Simulation summary

compound  symmetry  system  theory  remark  result
Hf₀.₅Zr₀.₅O₂ (polar orthorhombic, No. 29) doped with Ba and W on 6.25% and 6.25% of the cation sites respectively  -  stress-free, one quasi-random Hf14Zr14Ba2W2O64 cell, uniform polarization reversal with oxygen crossing the cation planes, through Pbcm  LDA  not checked against measurements  polarization reversal barrier 116.2 meV per formula unit; energy of the polarization-reversed state with respect to the starting state, for a fixed dopant arrangement 1.1 meV per formula unit; half of the polarisation reversal 2P_s along the c-axis 73.2 μC/cm²
hexagonal La2O3  P-3m1  Y on La's site next to Y on La's site, charge 0, atom: Y with 7 O at 2.24 to 2.74 Å, part of the defect  r²SCAN  -  ground-state partial charge on yttrium from Bader analysis 2.19 e
ordered AlSb₀.₁₂₅As₀.₈₇₅  F4̄3m, cubic  Al-site Zr (Zr_Al), an ordered alloy, on the 16e site with 4 As neighbours at a mean 2.48 Å  DD-RSH-CAM  this method missed its lab check on levels  photoluminescence linewidth at 300 K for recombination of a valence-band hole with the defect in charge state 0 0.20 eV
IrSi (iridium monosilicide)  Pnma, orthorhombic  Br interstitial (Brᵢ), another low site, Br next to 4 Ir and 5 Si, host Si/Ir displaced off the lattice sites, 1.07 Å from the nearest ideal Ir site  r²SCAN  rough, from a coarse k-mesh  relaxation volume 28.4 Å3
OH-covered monoclinic HfO₂(1̄11) (2.3 terminal OH nm⁻², 2.3 bridging OH nm⁻²)  -  band of the twist of CH2 bonded to two C (mixed with the twist of CH2 bonded to C and Si; one mode per cell) at the reacting site after the step O-H* + Si(nPr)Cl3 → O-Si(nPr)Cl2* + HCl, 1.3 nm² cell  rev-vdW-DF2  not checked against measurements; the product may have lower forms  infrared intensity per cell for polarization perpendicular to the surface 0.1 km/mol
TaN  P-6m2  Bi on Ta's site  PBEsol on r2SCAN geometries  not checked against measurements  solution energy of Bi relative to bulk Bi and bulk Ta 6.93 eV
amorphous In-Ga-Zn oxide (In:Ga:Zn = 5:1:6)  -  Zn atom (bonded to 4 O; 3.48 Å from the defect) at interstitial H (charge -1; as H on metal; nearest metals In at 1.8 Å, Ga at 2.2 Å, Zn at 2.6 Å, Zn at 2.7 Å and Ga at 2.9 Å)  LAK on r2SCAN geometries  such values missed their lab check; a learned potential made the glass; usually not the lowest form at this charge; the sign means little, as η is near 1  zinc-67 quadrupolar coupling C_Q 27.3 MHz
bare W(110)  -  surface W atom (bonded to 10 W, and to S of the adsorbate; 0.1 Å above the adsorbate-free surface's top heavy atom; one of 2 alike) beside intact adsorbed H2S, coverage 0.88 per nm²  r2SCAN+rVV10  at best metastable, as a reacted form is lower  lower end of the W–W bond-length range 2.70 Å; upper end of the W–W bond-length range 3.19 Å; d(W–S_ads) 2.44 Å
ordered Hf₀.₅Zr₀.₅O₂  Pc, monoclinic  Y–vacancy defect pair (Y_Zr–V_O), on the O site with 1 Hf + 2 Zr neighbours at a mean 2.11 Å, net spin 1 μB at charge 0 and 0 μB at charge -1, in a metastable form at charge -1  r²SCAN  the pair isn't bound at some charges; such values missed their lab check  E_rel (q = 0, from the q = -1 geometry) 0.83 eV; mean number of phonons emitted (Huang–Rhys factor) on relaxing in charge state 0 from the charge -1 geometry 21; effective phonon energy ħΩ in charge state 0, along the 0/-1 configuration coordinate 31 meV; E_rel (q = -1, from the q = 0 geometry) 0.77 eV; mean number of phonons emitted (Huang–Rhys factor) on relaxing in charge state -1 from the charge 0 geometry 20; effective phonon energy ħΩ in charge state -1, along the 0/-1 configuration coordinate 30 meV
NbAl₃ (niobium trialuminide)  I4/mmm, tetragonal  Nb-site K (K_Nb)  r²SCAN  -  net Bader charge of potassium 0.42 e; local magnetic moment on K 0 Bohr magnetons; relaxation volume 17.1 Å3; minimum K-Al distance 2.80 Å
fluorinated monoclinic ZrO₂(1̄11) surface with 18.0 F atoms per nm²  -  recoil ejection of F from the surface, kick along the outward normal to the F atom, which has 2 F-Zr bonds to the surface and lies 0.86 Å below the highest atom, 1.33 nm² cell at 0 K  HSE06 on r2SCAN geometries  not checked against measurements  unrelaxed removal energy of neutral F (all atoms fixed) 6.67 eV
reaction MoCl₄* → MoCl₃* + Cl* on Si-terminated tetragonal MoSi₂(112) precovered with 6.5 CH₃ per nm²  -  1.24 nm² cell  harmonic transition-state theory on RPBE//rev-vdW-DF2  the layer has a lower arrangement that the search missed; the surface itself rearranges; the layer rearranges into a higher form than its reference, and a lower one may exist; may include a further rebuilding of the surface; may be too fast, as any rise to the separated fragments isn't counted  log10 of the reactive sticking coefficient at 300 °C, neglecting site blocking by the layer -28.3
ferroelectric lithium metaniobate  -  O-site Se (Se_O)  HSE  a less sure level; the host's gap is unsure  (+4/+2) defect level above the top of the valence band 2.49 eV; (+4/+2) defect level below the bottom of the conduction band 2.64 eV; (+2/0) defect level above the top of the valence band 3.00 eV; (+2/0) defect level below the bottom of the conduction band 2.13 eV
GaN (gallium mononitride)  -  Cd–Fe defect pair (Cd_Ga–Fe_Ga), charge 0, spin 2, about C1 symmetry, nucleus: Ga with 4 N at 1.93 to 1.96 Å, 3.23 Å from the atom with the most spin  r2SCAN on HSE06 geometries  -  ⁶⁹Ga nuclear quadrupole coupling eQV_zz/h 13.9 MHz; Voronoi spin population of the atom 0.017 electrons
amorphous In-Zn oxide (In:Zn = 5:1)  -  O atom (neighbours Zn at 2.00 Å (which has 4 O), In at 2.03 Å (5 O), In at 2.23 Å (6 O), In at 2.39 Å (6 O); 2.11 Å from the defect) at an O vacancy (charge +2; the missing O was bonded to 4 In; nearest metals In at 1.8 Å, In at 2.4 Å, In at 2.9 Å, In at 3.0 Å and Zn at 3.2 Å), 1 eV broadening, energy scale calibrated to ZnO's measured peak  r2SCAN with a full core hole  not checked against measurements; a learned potential made the glass  peak absorption cross section at the oxygen K edge (1st peak out of 2) 1.02 Mb; O K-edge XAS intensity at the top of peak 2 of 2 (as a cross section) 0.71 Mb
the transition state of the gas-phase protolysis MoO2Br2 + CH3SH → MoO2(CH3S)Br + HBr  -  singlet path  ωB97X-D3(BJ)  -  length of the Mo-Br bond being cleaved 2.96 Å; Mayer bond order of the scissile molybdenum–bromine bond 0.40; length of the H-S bond being cleaved 1.81 Å; Mayer bond order of the scissile hydrogen–sulfur bond 0.28; distance between the Mo and S atoms of the bond being made 2.42 Å; MBO of the forming Mo–S bond 0.86